When a (101̄0)-oriented CoAl₅ surface (P3̄m1, #164) (4.9 Å thick) is calculated with EAM (force field), the surface energy is 1.13 J/m².
When a (100)-oriented YNiGe₂ surface (Cmcm, #63) (8.1 Å thick) is calculated with DFT (r2SCAN), the surface energy is 1.34 J/m².
When a (110)-oriented ZrV₂Ru₃ surface (P4/mmm, #123) (8.4 Å thick) is calculated with DFT (r2SCAN), the surface energy is 2.56 J/m².
We ran PET-MAD-S 1.6 (machine-learned potential) on a (112̄0)-oriented In₃Te₂ surface (R3̄m, #166) (6.5 Å thick) and found that its surface energy is 0.28 J/m².
When the (110) surface of WRu2Zn (Fm-3m) (6.4 Å film) is calculated with DFT (r2SCAN), the surface energy is 2.75 J/m².
We ran hybrid DFT (HSE06) on a (100)-oriented Pd₅Cu₂Sb surface (I4/mmm, #139) (10.1 Å thick) (remark: doubtful: it includes the strain energy of another functional's geometry) and found that its surface energy is 1.33 J/m².
We ran MEAM (force field) on a (311)-oriented cubic Pt₃Al surface (7.0 Å thick) and found that its surface energy is 2.27 J/m².
When a (101)-oriented Sc₄Co surface (I4/m, #87) (5.9 Å thick) is calculated with DFT (LDA) (remark: doubtful: it includes the strain energy of another functional's geometry), the surface energy is 1.27 J/m².
We ran DFT (r2SCAN) on a (100)-oriented GaAlAs₂ surface (Imm2, #44) (3.7 Å thick) and found that its surface energy is 0.22 J/m².
When the (110) surface of Al2SbBi (I-42d) (8.8 Å film) is calculated with DFT (r2SCAN), the surface energy is 0.55 J/m².
We ran DFT-PBEsol on a (100)-oriented Hf₂CrSi₂ surface (P4/mbm, #127) (16.0 Å thick) and found that its surface energy is 2.64 J/m².
When the (001) surface of ZnInGa (C2/m) (6.0 Å film) is calculated with PET-OMAD-S (machine-learned potential), the surface energy is 0.72 J/m².